DFT results

When Ca₄AgAu₂Bi [R3̄m, no. 166] is calculated with PET-OMat-S (machine-learned potential), the heat of formation is -0.69 eV atom⁻¹.
When AlInGa₆As₂Sb₆ [Cm, no. 8] is calculated with PET-MAD-S 1.6 (machine-learned potential), the heat of formation is -0.24 eV atom⁻¹.
We ran DFT (r2SCAN) on Zn₃Cd₂S₃Se₂ [Immm, no. 71] and found that its heat of formation is -0.60 eV atom⁻¹.
When CaPtH₄ [Immm, no. 71] is calculated with DFT (r2SCAN), the heat of formation is -0.56 eV atom⁻¹.
We ran hybrid DFT (HSE06) on Mg₃Si₂ [P4₃2₁2, no. 96] (remark: doubtful: it includes the strain energy of another functional's geometry) and found that its heat of formation is -0.01 eV atom⁻¹.
When RbCuO₂ [Cmcm, no. 63] is calculated with DFT (LDA) (remark: doubtful: it includes the strain energy of another functional's geometry), the heat of formation is -1.14 eV atom⁻¹.
When VIr₃ [P6₃/mmc, no. 194] is calculated with PET-OMat-S (machine-learned potential), the heat of formation is -0.52 eV atom⁻¹.
We ran PET-OMAD-S (machine-learned potential) on TiAl₂ [P6₃/mmc, no. 194] and found that its heat of formation is -0.34 eV atom⁻¹.
We ran r2SCAN+rVV10 on YCu₃Ga₂ [P6₃/mmc, no. 194] and found that its heat of formation is -0.38 eV atom⁻¹.
We ran PET-OMat-S (machine-learned potential) on Ge5S2Se2Te [R3m] and found that its heat of formation is -0.18 eV atom⁻¹.
When Ti₈CoNi₃ [C2/m, no. 12] is calculated with DFT (r2SCAN) (remark: doubtful: a missing or small moment may come from starting with too little spin, or none), the heat of formation is -0.27 eV atom⁻¹.
When Ti₅In [Cmmm, no. 65] is calculated with PET-MAD-S 1.6 (machine-learned potential), the heat of formation is -0.13 eV atom⁻¹.
We ran hybrid DFT (HSE06) on Hf₄InN [P2/m, no. 10] and found that its heat of formation is -0.70 eV atom⁻¹.
We ran DFT (PBEsol) on HfZr₂Tl₆Ga₃ [Fmmm, no. 69] and found that its heat of formation is -0.06 eV atom⁻¹.
When Y₃AuAl₃Ge₂ [P6̄2m, no. 189] is calculated with hybrid DFT (HSE06) (remark: doubtful: it includes the strain energy of another functional's geometry), the heat of formation is -0.81 eV atom⁻¹.
We ran r2SCAN+SOC on Hf₃PtAl₃Ge₂ [P6̄2m, no. 189] (remark: doubtful: it includes the strain energy of another functional's geometry) and found that its heat of formation is -0.70 eV atom⁻¹.
When Pd2GeSi [P4mm] is calculated with r2SCAN+rVV10 (remark: doubtful: it includes the strain energy of another functional's geometry), the heat of formation is -0.40 eV atom⁻¹.
When MnFeCo₂ [I4̄m2, no. 119] is calculated with DFT (r2SCAN) (remark: doubtful: it includes the strain energy of another functional's geometry), the heat of formation is 0.17 eV atom⁻¹.
When BaCu₂In [R3̄m, no. 166] is calculated with DFT (LDA) (remark: doubtful: it includes the strain energy of another functional's geometry), the heat of formation is -0.14 eV atom⁻¹.
We ran hybrid DFT (HSE06) on Cs₂InBr₃Cl₂ [Cm, no. 8] and found that its heat of formation is -1.62 eV atom⁻¹.
We ran vdW-DF-cx on Co₄InSn₄Pb₃ [Amm2, no. 38] (remark: doubtful: it includes the strain energy of another functional's geometry) and found that its heat of formation is 0.12 eV atom⁻¹.
When Sr₄Pd₂Au [R3̄m, no. 166] is calculated with PET-OMAD-S (machine-learned potential), the heat of formation is -0.49 eV atom⁻¹.
When L21 VNi₂Al is calculated with DFT (r2SCAN), the heat of formation is -0.40 eV atom⁻¹.
We ran DFT (PBEsol) on YLuCl₂F₄ [I4/mmm, no. 139] and found that its heat of formation is -3.46 eV atom⁻¹.